| crystal | space group | system | theory | remark | surface formation energy [J m⁻²] | measured |
|---|---|---|---|---|---|---|
| gray antimony (Sb) | - | (0001) surface, 11.1 Å thick film | LDA | doubtful: it includes the strain energy of another functional's geometry | 0.34 | - |
| (0 0 1)-oriented scheelite-type YCrO4 surface | - | 8.4 Å thick film | SevenNet-0 (machine-learned potential) | - | 0.47 | - |
| (0 0 1)-oriented eta-AuSn4 surface | Ccce, no. 68 | 6.6 Å thick film | GGA-PBEsol | doubtful: it includes the strain energy of another functional's geometry | 0.60 | - |
| (11-20)-oriented trigonal GaInAsSb surface | P3m1, no. 156 | 8.7 Å thick film | MS2 | doubtful: it includes the strain energy of another functional's geometry | 0.48 | - |
| (11-20)-oriented rhombohedral LiBiO3 surface | R-3c, no. 167 | 5.5 Å thick film | r²SCAN | doubtful: it includes the strain energy of another functional's geometry | 1.13 | - |
| (11-20)-oriented rhombohedral In4NAs3 surface | R3m, no. 160 | 6.1 Å thick film | r²SCAN | doubtful: it includes the strain energy of another functional's geometry | 0.48 | - |
| (0 0 1)-oriented orthorhombic AuGa surface | Pnma, no. 62 | 9.7 Å thick film | GGA-PBE | - | 0.77 | - |
| (11-20)-oriented rhombohedral GeSi5C2 surface | R3m, no. 160 | 4.9 Å thick film | PET-OMat-S (machine-learned potential) | - | 1.04 | - |
| (10-10)-oriented trigonal Ti4Al2CN surface | P-3m1, no. 164 | 7.8 Å thick film | GGA-PBEsol | - | 2.78 | - |
| (11-20)-oriented w-BN surface | - | 5.1 Å thick film | r²SCAN | doubtful: it includes the strain energy of another functional's geometry | 2.29 | - |
| (11-20)-oriented rhombohedral YInAl2N4 surface | R3m, no. 160 | 7.8 Å thick film | PET-MAD-S 1.6 (machine-learned potential) | - | 1.83 | - |
| (1 0 0)-oriented orthorhombic ScTaO4 surface | Cmmm, no. 65 | 13.3 Å thick film | GGA-PBEsol | - | 1.79 | - |
| (0001)-oriented hexagonal CoNi3 surface | P6_3/mmc, no. 194 | 4.0 Å thick film | EAM (force field) | - | 2.44 | - |
| Ti6CN5 | C2/m | (010) surface, 9.0 Å film | PET-OMat-S (machine-learned potential) | - | 2.56 | - |
| (0 0 1)-oriented rock salt MgS surface | - | 15.5 Å thick film | GGA-PBEsol | - | 0.50 | - |
| (1 1 0)-oriented cubic Li2AgSn surface | Fm-3m, no. 225 | 4.6 Å thick film | GGA-PBE | - | 0.49 | - |
| (0 0 1)-oriented tetragonal CuAuSn surface | I4/mmm, no. 139 | 6.5 Å thick film | LDA | doubtful: it includes the strain energy of another functional's geometry | 0.83 | - |
| NbH | I4/mmm | (001) surface, 11.8 Å film | GGA-PBEsol | - | 2.76 | - |
| wurtzite GaAs | P63mc | (10-10) surface, 14.1 Å film | PET-MAD-S 1.6 (machine-learned potential) | - | 0.59 | GaAs (F-43m): surface energy = 0.76 J/m² (single crystal, (110) face, double cantilever beam) |
| (1 0 0)-oriented tetragonal NbAs surface | I4_1md, no. 109 | 5.2 Å thick film | GGA-PBE | doubtful: it includes the strain energy of another functional's geometry | 2.23 | - |
| (11-20)-oriented rhombohedral LiVO2 surface | R-3m, no. 166 | 4.1 Å thick film | GGA-PBEsol | - | 1.51 | - |
| (1 0 0)-oriented rutile GeO2 surface | - | 6.7 Å thick film | GGA-PBE | - | 0.82 | - |
| B20 RuGe | P213 | (001) surface, 9.7 Å film | BLYP | doubtful: it includes the strain energy of another functional's geometry | 0.85 | - |
| (0 1 0)-oriented monoclinic Sn2Ge3SeTe4 surface | Cm, no. 8 | 4.2 Å thick film | GGA-PBEsol | - | 0.26 | - |